Calculated properties

1. Pt2CoFe5 [I4/mmm, No. 139]: r2SCAN ε2^inter(0.5 eV) 69, ε2^inter(0.75 eV) 44, ε2^inter(1 eV) 28, ε2^inter(1.25 eV) 24, ε2^inter(1.5 eV) 21, ε2^inter(2 eV) 19
2. Zr2Sc [P6/mmm, No. 191]: r2SCAN ε2^inter(3 eV) 19, ε2^inter(5 eV) 5.9
3. Zn2RuSc3 [Cmmm, No. 65]: r2SCAN ε2^inter(0.5 eV) 67, ε2^inter(0.75 eV) 31, ε2^inter(1 eV) 17, ε2^inter(1.25 eV) 14, ε2^inter(1.5 eV) 14, ε2^inter(2 eV) 18
4. Au6Cu6La [Immm, No. 71]: r2SCAN ε2^inter(3 eV) 11, ε2^inter(5 eV) 5.3
5. Pt2RhCo [Cmmm, No. 65]: r2SCAN ε2^inter(3 eV) 13, ε2^inter(5 eV) 5.5
6. La2AlSn2 [C2/m]: r2SCAN ε2^inter(3 eV) 15, ε2^inter(5 eV) 8.6
7. AuCa6Sb2 [P-62m, No. 189]: r²SCAN+rVV10 ε2^inter(0.5 eV) 11, ε2^inter(0.75 eV) 15, ε2^inter(1 eV) 16, ε2^inter(1.25 eV) 25, ε2^inter(1.5 eV) 20, ε2^inter(2 eV) 8.8
8. V3W3Al2 [R32]: r2SCAN ε2^inter(0.5 eV) 79, ε2^inter(0.75 eV) 56, ε2^inter(1 eV) 45, ε2^inter(1.25 eV) 39, ε2^inter(1.5 eV) 36, ε2^inter(2 eV) 30
9. Y3CSe2 [Immm, No. 71]: r2SCAN ε2^inter(0.5 eV) 9.0, ε2^inter(0.75 eV) 1.8, ε2^inter(1 eV) 0.17, ε2^inter(1.25 eV) 0.12, ε2^inter(1.5 eV) 0.32, ε2^inter(2 eV) 3.2
10. CaAl2 [Imma]: r2SCAN ε2^inter(0.5 eV) 28, ε2^inter(0.75 eV) 33, ε2^inter(1 eV) 26, ε2^inter(1.25 eV) 27, ε2^inter(1.5 eV) 24, ε2^inter(2 eV) 31
11. Cu2Ni3 [R-3m, No. 166]: r2SCAN ε2^inter(3 eV) 10, ε2^inter(5 eV) 4.2
12. Rh2TiZr [P4/mmm, No. 123]: r2SCAN ε2^inter(0.5 eV) 42, ε2^inter(0.75 eV) 35, ε2^inter(1 eV) 41, ε2^inter(1.25 eV) 43, ε2^inter(1.5 eV) 30, ε2^inter(2 eV) 21